First-principles data

- monoclinic HfO2, F_O–F_i complex, charge +1, spin 1/2, on the O site with 3 Hf at a mean 2.08 Å, about C1 symmetry, nucleus: Hf with 7 O at 2.06 to 2.20 Å, 2.16 Å from the atom with the most spin: PBEsol on HSE06 geometries (remark: a lower, rearranged state exists; the isotropic part lacks core polarization) ¹⁷⁷Hf Fermi contact hyperfine interaction -16.7 MHz, dipolar ¹⁷⁷Hf hyperfine coupling constant T (A∥ = a_iso + 2T) -0.62 MHz
- HfSiO4 (space group I4_1/amd), point defect F_O, charge 0, spin 1/2, about Cs symmetry, nucleus: Hf with 8 O at 2.11 to 2.26 Å, 4.82 Å from the atom with the most spin: HSE (remark: this charge is never the stable one; the isotropic part lacks core polarization) ¹⁷⁷Hf Fermi contact hyperfine interaction 18.2 MHz, dipolar ¹⁷⁷Hf hyperfine coupling constant T (A∥ = a_iso + 2T) 1.22 MHz
- ordered Hf0.5Zr0.5O2 (space group Pc), point defect Al_Hf, polar orthorhombic phase, Hf and Zr in alternate (001) planes, charge 0, spin 1/2, about C1 symmetry, nucleus: Hf with 7 O at 2.04 to 2.27 Å, 3.73 Å from the atom with the most spin: PBEsol on HSE06 geometries (remark: a lower, rearranged state exists; the isotropic part lacks core polarization) ¹⁷⁷Hf Fermi contact hyperfine interaction -6.30 MHz, dipolar ¹⁷⁷Hf hyperfine coupling constant T (A∥ = a_iso + 2T) 0.11 MHz
- α-quartz SiO2, Hf_Si–Va_O complex, charge +1, spin 1/2, about C1 symmetry, nucleus: Hf with 3 O at 1.88 Å, part of the defect, 3.02 Å from the atom with the most spin: HSE (remark: this charge is never the stable one; the isotropic part lacks core polarization) ¹⁷⁷Hf Fermi contact hyperfine interaction 381 MHz, dipolar ¹⁷⁷Hf hyperfine coupling constant T (A∥ = a_iso + 2T) 25.8 MHz